Computed values

crystal	symmetry	system	theory	remark	result
MgTi2Pt2	P4/mbm	(100) surface, 11.3 Å film	EAM (force field)	-	surface formation energy 1.39 J/m²
GeSSe	Pmm2	two-dimensional crystal, N = 2 layers	r2SCAN+D3(BJ)	doubtful	ionization potential (IP) 4.43 eV
La4SnSb2	I-42d	neutral Sn-on-Sb antisite, 28-atom cell	BEEF-vdW	-	density of electronic states g(E) within roughly 0.4 eV on either side of the Fermi level 0.934 states/eV per atom
K3NbSe2Te2	Fmm2	neutral Nb vacancy, 32-atom cell	DFT (PBEsol)	-	net spin magnetisation per cell 1 μB; largest atomic spin magnetic moment 0.195 μB
Al3Pt2Sr2	C2/m	(001) surface plane, 12.9 Å thick film	r2SCAN+SOC	-	electron work function 3.26 eV
Ca2Cs2PAs	P4mm	substitutional Na on the Ca site, on 1 of 8 sublattice sites	hybrid DFT (HSE06)	doubtful: it includes the strain energy of another functional's geometry	energy of substitution 2.39 eV
ScHf2Si2	P4/mbm	(100) surface, 7.0 Å film	DFT (r2SCAN)	-	average nearest-neighbor distance 2.573 Å; separation of the film's two opposite outermost atomic planes 5.579 Å; shortest interatomic distance d_min 2.370 Å
AuAg2	Immm	(100) surface, 5.7 Å film	hybrid DFT (HSE06)	doubtful: it includes the strain energy of another functional's geometry	surface formation energy 0.97 J/m²